DFT results

hybrid DFT (HSE06) predicts that TiNiCuAl [P-6m2] has a computed bandgap of 0.00 eV.